{"formula": "a-InGaZnO4 at a low density of 4.75 g/cm³", "case": "O atom (bonded to 3 In; 3.41 Å from the defect) at an O vacancy holding one H (charge -1; as H on metal; the missing O was bonded to 2 In and 1 Ga; nearest metals Ga at 1.9 Å, In at 2.0 Å, In at 2.2 Å, Zn at 3.3 Å and Zn at 3.4 Å)", "xc": "r2SCAN", "remark": "not checked against measurements; a learned potential made the glass; the structure isn't a minimum in HSE06; metals trap two of the electrons, and in HSE06 such forms are almost never as stable as charge +1; without the cell's charged background, about 0.2 eV higher per unit of positive charge; with the core hole its sign may differ", "ΔEB(O 1s, initial state) with respect to the pristine-film O average [eV]": 0.41, "initial-state oxygen 1s core-electron binding energy minus that of the same atom without the defect [eV]": -0.13}